DFT results

Q: What does r2SCAN give for MnN₂H₄SO₄ (Pccn, No. 56)?
A: The net magnetization is 0.00 Bohr magnetons per atom.

Task: estimate the r2SCAN result for Zn₂CuO₃ (C2/c, No. 15).
Answer: net magnetization 0.00 Bohr magnetons per atom

Task: estimate the r2SCAN result for In2RuO5 (Pnma).
Answer: net magnetization 0.00 Bohr magnetons per atom

Q: What does r2SCAN give for Ni₄VTa (P4/mmm, No. 123) (remark: the magnetic order is undecided)?
A: The net magnetization is 0.00 Bohr magnetons per atom.